crystal  space group  system  functional  remark  result
chalcopyrite MgSnSb$_{2}$  -  C on the Sb site  r²SCAN+rVV10 with HSE06 band edges  -  acceptor ionization energy (0/1-) 0.02 eV; (0/1-) level's depth below the conduction band minimum 1.00 eV
H-LaBO3  P21/m  Si on B's site  DFT-HSE06  -  (1+/1-) level relative to the valence band maximum 3.91 eV; (1+/1-) level's depth below the conduction band minimum 2.34 eV
rock salt barium monoselenide  -  Se interstitial  DD-RSH-CAM  further charges may be stable  (2+/0) level relative to the valence band maximum 0.76 eV; (2+/0) level's depth below the conduction band minimum 2.67 eV; (0/2-) level relative to the valence band maximum 3.03 eV; (0/2-) level's depth below the conduction band minimum 0.40 eV
TlCuThSe3  Cmcm  Cu on Th's site  r²SCAN+rVV10 with HSE06 band edges  further charges may be stable  (1+/1-) level relative to the valence band maximum 0.23 eV; (1+/1-) level's depth below the conduction band minimum 2.03 eV; (1-/2-) level relative to the valence band maximum 0.80 eV; (1-/2-) level's depth below the conduction band minimum 1.46 eV; (2-/3-) level relative to the valence band maximum 0.85 eV; (2-/3-) level's depth below the conduction band minimum 1.41 eV
monoclinic AgAuTeSe$_{3}$  P2$_{1}$/m  interstitial H atom  r²SCAN+rVV10 with HSE06 band edges  -  (1+/0) level relative to the valence band maximum 0.20 eV; donor ionization energy (1+/0) 0.02 eV
orthorhombic hafnium(IV) oxide  Pca2$_{1}$  pair made of Sc on the Hf site and Zr on the Hf site  PBE0  -  (1+/0) level relative to the valence band maximum 0.84 eV; acceptor ionization energy (0/1-) 1.09 eV
antiperovskite Ca$_{3}$BiN  -  interstitial H atom  r²SCAN with HSE06 band edges  further charges may be stable  (1+/1-) level relative to the valence band maximum 1.00 eV; (1+/1-) level's depth below the conduction band minimum 0.05 eV
tetragonal germanium disulphide  I$\bar{4}$2d  N on the S site  r²SCAN with HSE06 band edges  -  acceptor ionization energy (0/1-) 1.22 eV; (0/1-) level's depth below the conduction band minimum 2.48 eV
tetragonal rutile tin(IV) oxide  -  pair made of N on the O site and an interstitial H atom  DFT-HSE06  -  (2+/1+) level relative to the valence band maximum 0.50 eV; (2+/1+) level's depth below the conduction band minimum 2.34 eV; (1+/0) level relative to the valence band maximum 0.62 eV; donor ionization energy (1+/0) 2.22 eV
Cs3Y(PO4)2  P21  interstitial H  r²SCAN with HSE06 band edges  -  (1+/1-) level relative to the valence band maximum 4.22 eV; (1+/1-) level's depth below the conduction band minimum 2.03 eV
monoclinic CdZn$_{2}$S$_{3}$ (cadmium zinc sulfide)  Cc  S interstitial  r²SCAN with HSE06 band edges  -  (1+/0) level relative to the valence band maximum 0.63 eV; donor ionization energy (1+/0) 2.19 eV
GaAlP2  I-42d  Co on Ga's site  r²SCAN with HSE06 band edges  -  (1+/0) level relative to the valence band maximum 0.18 eV; donor ionization energy (1+/0) 2.11 eV; acceptor ionization energy (0/1-) 0.63 eV; (0/1-) level's depth below the conduction band minimum 1.65 eV
Zn2Si2AsP3  C2  Ho on Zn's site  DFT-HSE06  4f levels left out  (1+/0) level relative to the valence band maximum 1.82 eV; donor ionization energy (1+/0) 0.08 eV
hexagonal Cs$_{3}$B$_{6}$H$_{12}$Se$_{4}$Br  P6$_{3}$mc  Be on the B site, 6c site (0.44, 0.56, 0.67)  DFT-HSE06  -  (1+/1-) level relative to the valence band maximum 2.26 eV; (1+/1-) level's depth below the conduction band minimum 3.36 eV
BGO (bismuth orthogermanate)  -  Al on the Ge site  r²SCAN with HSE06 band edges  further charges may be stable  acceptor ionization energy (0/1-) 0.76 eV; (0/1-) level's depth below the conduction band minimum 4.20 eV
monoclinic BaWTeO$_{5}$F$_{2}$  P2$_{1}$/c  F vacancy defect, site multiplicity 4, Wyckoff letter e, coordinates 0.42 0.03 0.6  r²SCAN with HSE06 band edges  further charges may be stable  (1+/0) level relative to the valence band maximum 3.35 eV; donor ionization energy (1+/0) 1.19 eV